At the HISS level, ordered Mg0.5Zn0.5Se (space group P-4m2, no. 115) shows a band gap calculated with HISS of 3.39 eV and an offset of the lowest direct gap above the band gap calculated with HISS of 0.00 eV.
At the r2SCAN+rVV10 level, BaPdGe2 (space group Pmmn, no. 59) shows a volumetric mass density of 6.78 g/cm3, a ΔE vs. competing phases of 15 meV/atom, a cohesive energy (E_coh) of 4.38 eV atom⁻¹ and a density of states at the Fermi level of 0.30 per eV per atom.
At the r2SCAN level, CaLaIr4Ga4 (space group P4/mmm, no. 123) shows a net magnetization of 0.0 μ_B/atom.
At the an estimate of Ce³⁺'s light (r2SCAN+U ΔSCF and a learned potential's force constants, scaled to measurement) level, 9R-barium metasilicate shows an estimated Ce³⁺ 5d–4f photoluminescence (PL) energy of 3.96 eV.
At the r2SCAN level, Tb16FeP15 (space group Im-3m, no. 229) shows a volumetric mass density of 6.85 g/cm3, a ΔE vs. competing phases of 62 meV/atom and a density of states at the Fermi level of 0.21 per eV per atom.
At the r2SCAN level, CsSm2CuSe4 (space group Cmcm) shows a bulk elastic modulus of 47 GPa.
At the r2SCAN level, the (010) AgSbTe surface (space group Pnma, no. 62) shows a work function φ of 5.0 eV.
According to r2SCAN+rVV10, against HSE06's band edges, germanium replacing arsenic in leiteite zinc metaarsenite has a deepest defect transition level, from the nearer of the VBM and CBM of 2.04 eV, a donor level below the CBM of 2.81 eV and an acceptor transition level of the dopant relative to the valence-band maximum of 2.04 eV.
According to r2SCAN, fluorine in an interstitial position in Al5Ge (space group Cmmm, no. 65) has a lattice volume expansion due to a single fluorine interstitial of 16.1 Å^3 and a change in total magnetization of the cell upon insertion of one F atom of 0.00 Bohr magnetons.
According to r2SCAN, the (111) ZrSnO4 surface (space group P2/c, no. 13) (against: InP) (remark: about 0.4 eV less on a face of like energy) has a semilocal ionization energy of 7.66 eV and a semi-local DFT electron affinity (EA) of 3.53 eV.
At the RPBE level, the (110) Mn2VGe surface (space group Fm-3m, no. 225) (remark: on (110), next to Mn and V) shows a RPBE dissociative adsorption energy of CO (adjacent fragments) of -3.05 eV.
According to PBEsol, Hf6NiSb2 (space group P-62m, no. 189) has an elastic shear modulus of 77 GPa and a modulus of elasticity of 194 GPa.
At the HSE06 level, cerium(IV) germanate (CeGeO4) (space group I41/amd, no. 141) shows a volume per atom of 13 Å^3/atom.
According to r2SCAN, Ti2MoCu (space group Fm-3m, no. 225) has a net magnetization of 0.0 μ_B/atom.
At the r2SCAN level, Nb8W (space group I4/mmm) shows a net magnetization of 0.0 μ_B/atom.
According to r2SCAN, Ca2Pt4GaGe3 (space group P-4m2, no. 115) has a computed band gap of 0.0 eV.
At the the study of doping limits (r2SCAN+rVV10, against HSE06's band edges) level, Pb2ZrSe4 (space group Pbam, no. 55) shows an n-type doping limit below the CBM of 0.056 eV.
At the r2SCAN level, the (010) CuMgInTe3 surface (space group Cm, no. 8) shows a surface energy of 0.3 J m-2.
At the r2SCAN level, the (313) surface of Nd3Pd5Sn5 (space group C2/m) shows a work function φ of 3.9 eV.
According to r2SCAN, BaSrCaWO6 (space group Pc, no. 7) has a volumetric mass density of 6.29 g/cm3, a ΔE vs. competing phases of 12 meV/atom and a cohesive energy (E_coh) of 6.15 eV atom⁻¹.
According to r2SCAN+rVV10, the (110) Sr2MgTeO6 surface (space group C2/m, no. 12) (remark: about 2.4 eV more on a face of like energy) has a semi-local DFT electron affinity (EA) of 0.68 eV and a semilocal ionization energy of 4.61 eV.
According to a fit to the RPA's screening (on r2SCAN's bands), ordered Mg0.8Zn0.2Se (space group P3m1, no. 156) has a reciprocal screening length of 1.15 Å⁻¹.
According to r2SCAN, the (001) CaHfIr surface (space group P4/nmm, no. 129) has a work function φ of 2.6 eV.
According to r2SCANh, InSbTe3 (space group P21/m, no. 11) has a heat of formation of -0.3 eV atom⁻¹.
According to r2SCAN, Na3Os4O12 (space group Im-3, no. 204) has a heat of formation of -1.4 eV atom⁻¹.
According to a hydrogen-like model (on r2SCAN+rVV10's band mass), sodium in an interstitial position in MgHg2Cd2Te5 (space group I-4m2, no. 119) (remark: a hydrogen-like estimate) has a donor level below the CBM of 0.01 eV and a deepest defect transition level, from the nearer of the VBM and CBM of 0.01 eV.
According to r2SCAN+rVV10, Cu3VTe2Se2 (space group Cmm2, no. 35) has a volumetric mass density of 5.89 g/cm3, a ΔE vs. competing phases of 2 meV/atom and a cohesive energy (E_coh) of 3.88 eV atom⁻¹.
At the r2SCAN+rVV10 level, ordered Mg0.5Hg0.5Se (space group I-42d, no. 122) shows a volumetric mass density of 5.79 g/cm3, a ΔE vs. competing phases of 36 meV/atom and a cohesive energy (E_coh) of 2.82 eV atom⁻¹.
At the r2SCAN+rVV10 level, the (20-25) surface of LiNbO3-type PbZnO3 (space group R3c) (remark: may be polar) shows a surface energy of 1.6 J m-2.
According to r2SCAN, InSbO4 (space group Cmmm) has a volume per atom of 12 Å^3/atom.
According to HSE06+D3, monoclinic zinc tungsten oxide has a computed band gap of 4.5 eV.
At the r2SCAN+rVV10 level, the (10-11) CaSnTeO6 surface (space group P312, no. 149) (remark: may be polar) shows a surface energy of 1.3 J m-2.